{"compound": "α-cristobalite SiO2(101) with 4.9 single silanols per nm²", "system": "band of the torsion of OH2 bonded to La (mixed with the torsion of OH bonded to Si; one mode per cell) at the reacting site before the step La-O-H* + HfCl4 → La-O-HfCl3* + HCl (earlier: LaCp3 binds at O-H and loses Cp as CpH, then H2O replaces the grafted group's Cp with OH, releasing CpH (twice)), 1.6 nm² cell", "method": "DFT-PBEsol", "remark": "not checked against measurements; other bonds also changed, which the equation doesn't show; less sure, as it couples to atoms that were held", "infrared intensity (per cell, field normal to the surface) [km/mol]": 0.9}